[r2SCAN meta-GGA] Ce3GaN [Pm-3m] (remark: doubtful): bulk modulus = 57 GPa
[DFT (PBEsol)] GaAl2Sb3 [No. 44]: bulk modulus = 53 GPa
[r2SCAN meta-GGA] Pd5SiAs [No. 123]: bulk modulus = 174 GPa
[DFT (PBEsol)] K2ZrWO6 [Fm-3m]: bulk modulus = 179 GPa
[HSE06 hybrid DFT] Y2TiNbGe2 [P-4m2]: bulk modulus = 102 GPa
[DFT (PBEsol)] BaSrCuSb2 [Cmc21]: bulk modulus = 38 GPa
[DFT-LDA] Y2GeBr2 [R-3m]: bulk modulus = 32 GPa
[PET-MAD-S 1.6 (machine-learned potential)] La2Cl3I3 [No. 174]: bulk modulus = 31 GPa
[SevenNet-0 (machine-learned potential)] CsRbSe [No. 216]: bulk modulus = 13 GPa
[HSE06 hybrid DFT] Mn3Pb [No. 194]: bulk modulus = 52 GPa
[DFT (PBEsol)] Sr2AgO2Cl [No. 166]: bulk modulus = 55 GPa
[DFT (PBEsol)] CuAl7 [No. 123]: bulk modulus = 92 GPa